Simulation summary

DD-RSH-CAM predicts that AgAl3As2Te2 [P-4m2] (+1.6% biaxial strain in the (100) plane, other dimensions held) has a calculated lowest direct bandgap of 1.680 eV.
HSE06 gives monoclinic CdZn3W4O16 [P2, No. 3] ((100) plane strained biaxially by +2%, remaining dimensions unchanged) a calculated lowest direct bandgap of 4.506 eV.
PBE0 gives β-SeO2 ((001) plane strained biaxially by +0.8%) a calculated lowest direct bandgap of 6.054 eV.
r2SCANh+SOC gives tetragonal La2Zr2O5Te2 [I4/mmm, No. 139] (at 6 gigapascals) a calculated lowest direct bandgap of 1.329 eV.
PBEsol+D3(BJ) predicts that Sr2ZnNAs [P21/m] has a calculated lowest direct bandgap of 0.690 eV.
r2SCAN gives InGaAlN3 [P3m1] (-1% biaxial strain in the (11-20) plane) a calculated lowest direct bandgap of 1.229 eV.
sX-LDA gives CuBiS2 [Pnma] (-0.8% uniaxial strain along [001]) a calculated lowest direct bandgap of 1.415 eV. Measurements on unstrained CuBiS2 (Pnma) find a band gap of 1.65 eV (approximate value).
evGW0@r2SCAN predicts that K2ZnZrS4 [P2/m] has a calculated lowest direct bandgap of 2.419 eV.